DFT results

Formula & Space group & Theory & Result \\
\hline
V10Ge6C & P-31m & r2SCAN meta-GGA & C11 341 GPa; C12 104 GPa; C13 80.5 GPa; C33 328 GPa; C44 118 GPa; C15 12.1 GPa \\
NaTl2VCl6 & #12 & r2SCAN+U+rVV10 & largest local spin moment inside an integration sphere 1.74 μ_B \\
Y5TeSe5 & C2/m & r2SCAN+rVV10 & absorptive part of the interband relative permittivity at 0.5 eV 12; absorptive part of the interband relative permittivity at 0.75 eV 18; absorptive part of the interband relative permittivity at 1 eV 5.8; absorptive part of the interband relative permittivity at 1.25 eV 3.5; absorptive part of the interband relative permittivity at 1.5 eV 2.2; absorptive part of the interband relative permittivity at 2 eV 1.3 \\
MgPd2Si & #63 & r2SCAN meta-GGA & unscreened intraband plasma energy 4.95 eV; minimum unscreened plasma energy over polarizations 4.35 eV; ħω of the lowest plasmon 17.13 eV; localised surface plasmon Q factor (−ε_1/ε_2) for 633 nm light 0.28; solar absorptance of an opaque sample 40 %; T_vis of a 10 nm film 27 % \\
SrMoON2 & #1 & r2SCAN meta-GGA & average atomic basin volume of strontium from Bader analysis 15.8 Å3; average atomic basin volume of molybdenum from Bader analysis 9.7 Å3; average atomic basin volume of oxygen from Bader analysis 12.8 Å3; average atomic basin volume of nitrogen from Bader analysis 13.5 Å3 \\
Hf3O & #167 & r2SCAN meta-GGA & average partial charge on hafnium by Bader partitioning 0.51 e; average partial charge on oxygen by Bader partitioning -1.51 e \\
ZrTiTe3 & #36 & r2SCAN+rVV10 & (ρλ)_max (worst transport axis) 222 ×10⁻¹⁶ Ω m²; degree of transport spin polarisation -15 % \\
Tl5S2I & I4/mcm & r2SCAN+rVV10 & average atomic basin volume of thallium from Bader analysis 29.6 Å3; average atomic basin volume of sulfur from Bader analysis 27.8 Å3; average atomic basin volume of iodine from Bader analysis 40.9 Å3 \\